{"compound": "Cd3 Mg3 S5 Te1", "space_group": "P31m", "method": "DFT-LDA", "directional harmonic mean hole mass ⟨1/mh*⟩⁻¹ [m_0]": 0.423}
{"compound": "CrOCl", "space_group": "Pmmn", "system": "sheet, 2 layers", "method": "GGA-PBE", "directional harmonic mean hole mass ⟨1/mh*⟩⁻¹ [m_0]": 0.729, "max. atomic spin moment ms [μ_B]": 3.057}
{"compound": "ordered SnSe0.5S1.5", "space_group": "P-3m1", "system": "two-dimensional structure, 3 layers thick", "method": "r2SCAN+D3(BJ)", "remark": "doubtful", "directional harmonic mean hole mass ⟨1/mh*⟩⁻¹ [m_0]": 0.502}
{"compound": "Al2 Ga3 In1 N6", "space_group": "Pm", "method": "GGA-PBE", "remark": "doubtful", "directional harmonic mean hole mass ⟨1/mh*⟩⁻¹ [m_0]": 0.482}
{"compound": "In3 S4 Tl1", "space_group": "I-42m", "method": "mBJ", "directional harmonic mean hole mass ⟨1/mh*⟩⁻¹ [m_0]": 0.535}
{"compound": "β-GaSe", "space_group": "P63/mmc", "method": "PBE+D3(BJ)", "directional harmonic mean hole mass ⟨1/mh*⟩⁻¹ [m_0]": 0.217, "lab value": "hole mass 0.2 m_e (hexagonal, along c)"}
{"compound": "ordered Sn0.5Si0.5O2", "space_group": "I41md", "method": "GGA-PBEsol", "directional harmonic mean hole mass ⟨1/mh*⟩⁻¹ [m_0]": 1.352, "G_Hill [GPa]": 87.35, "E_VRH [GPa]": 230.8, "C11 [GPa]": 409.7, "C12 [GPa]": 10.03, "C13 [GPa]": 156.7}
{"compound": "Lu3ScGa2Al2O12", "space_group": "R3", "method": "GGA-PBEsol", "directional harmonic mean hole mass ⟨1/mh*⟩⁻¹ [m_0]": 2.857}
{"compound": "ZrNCl", "space_group": "R-3m", "system": "sheet, 2 layers", "method": "DFT-LDA", "directional harmonic mean hole mass ⟨1/mh*⟩⁻¹ [m_0]": 1.570}
{"compound": "Cs2Au2Br3Cl3", "space_group": "Fmm2", "method": "vdW-DF2", "directional harmonic mean hole mass ⟨1/mh*⟩⁻¹ [m_0]": 0.307}
{"compound": "S2 W1", "space_group": "P63/mmc", "system": "two-dimensional structure, 2 layers thick", "method": "rev-vdW-DF2", "directional harmonic mean hole mass ⟨1/mh*⟩⁻¹ [m_0]": 0.932}
{"compound": "Ag2 F3 N3 Nb2", "space_group": "C2", "method": "r²SCAN", "remark": "doubtful", "directional harmonic mean hole mass ⟨1/mh*⟩⁻¹ [m_0]": 0.833}
{"compound": "Al4 As1 O16 P3", "space_group": "I-4", "method": "GGA-PBEsol", "remark": "doubtful", "directional harmonic mean hole mass ⟨1/mh*⟩⁻¹ [m_0]": 5.334}
{"compound": "Mg2 N4 Si1 Sn1", "space_group": "I-4", "method": "GGA-PBEsol", "directional harmonic mean hole mass ⟨1/mh*⟩⁻¹ [m_0]": 1.070}
{"compound": "Al2 Ga1 In3 N6", "space_group": "Cm", "method": "GGA-PBE", "directional harmonic mean hole mass ⟨1/mh*⟩⁻¹ [m_0]": 0.361, "alloy formation enthalpy from the Cm parent compounds InGaN2 and InAlN2 [meV/atom]": -2.016}
{"compound": "Cs3 F2 H1", "space_group": "Immm", "method": "r²SCAN", "remark": "doubtful", "directional harmonic mean hole mass ⟨1/mh*⟩⁻¹ [m_0]": 1.832}
{"compound": "Al3 In2 N6 Sc1", "space_group": "P3m1", "method": "r²SCAN", "directional harmonic mean hole mass ⟨1/mh*⟩⁻¹ [m_0]": 0.556}
{"compound": "AlB2N3", "space_group": "I-4m2", "method": "GGA-PBEsol", "remark": "doubtful", "directional harmonic mean hole mass ⟨1/mh*⟩⁻¹ [m_0]": 0.784}
{"compound": "K1 Li4 O5 Ta1", "space_group": "P-1", "method": "DFT-LDA", "directional harmonic mean hole mass ⟨1/mh*⟩⁻¹ [m_0]": 2.002}
{"compound": "ordered Al0.75In1.25O3", "space_group": "P1", "method": "GGA-PBEsol", "remark": "doubtful", "directional harmonic mean hole mass ⟨1/mh*⟩⁻¹ [m_0]": 2.829}
{"compound": "CdIn2S4", "space_group": "I-4", "method": "r²SCAN", "directional harmonic mean hole mass ⟨1/mh*⟩⁻¹ [m_0]": 0.503, "lab value": "CdIn2S4 (Fd-3m): hole mass 0.3 m_e"}
{"compound": "Al2 B2 Ba1 O7", "space_group": "R32", "method": "GGA-PBE", "remark": "doubtful", "directional harmonic mean hole mass ⟨1/mh*⟩⁻¹ [m_0]": 5.268}
{"compound": "Al4 Ge1 O8", "space_group": "C2/m", "method": "PBE+D3", "directional harmonic mean hole mass ⟨1/mh*⟩⁻¹ [m_0]": 4.149}
{"compound": "2H-WTe2", "space_group": "P63/mmc", "system": "two-dimensional structure, number of layers: 1", "method": "LDA (VWN)", "directional harmonic mean hole mass ⟨1/mh*⟩⁻¹ [m_0]": 0.424}
{"compound": "S1 Se2 Te1 W2", "space_group": "Cm", "method": "r2SCAN+D3(BJ)", "directional harmonic mean hole mass ⟨1/mh*⟩⁻¹ [m_0]": 0.898}
{"compound": "Al1 In1 Mg1 O4", "space_group": "R3m", "method": "GGA-PBEsol", "remark": "doubtful", "directional harmonic mean hole mass ⟨1/mh*⟩⁻¹ [m_0]": 2.551}
{"compound": "Mg3ZnSiGeO8", "space_group": "P3m1", "method": "PBEsol+D3(BJ)", "remark": "doubtful", "directional harmonic mean hole mass ⟨1/mh*⟩⁻¹ [m_0]": 1.569}
{"compound": "Ga1 I3 O9", "space_group": "P63", "method": "r2SCAN+D3(BJ)-ATM", "remark": "doubtful", "directional harmonic mean hole mass ⟨1/mh*⟩⁻¹ [m_0]": 4.495}
{"compound": "Ge1 Hf1 O8 Si1 Zr1", "space_group": "I-4", "method": "AM05", "remark": "doubtful", "directional harmonic mean hole mass ⟨1/mh*⟩⁻¹ [m_0]": 1.481}
{"compound": "SnPtS4", "space_group": "C2/m", "method": "r2SCAN+D3(BJ)", "directional harmonic mean hole mass ⟨1/mh*⟩⁻¹ [m_0]": 0.529}
{"compound": "ZrSiC2", "space_group": "R3m", "method": "DFT-LDA", "directional harmonic mean hole mass ⟨1/mh*⟩⁻¹ [m_0]": 0.760}
{"compound": "Ag3 Cu1 O2", "space_group": "R-3m", "method": "r²SCAN", "directional harmonic mean hole mass ⟨1/mh*⟩⁻¹ [m_0]": 0.506, "ω_max(Γ) of the simulation cell [cm-1]": 650.9, "alloy formation enthalpy from the Pn-3m parent compounds Cu2O and Ag2O [meV/atom]": -25.54}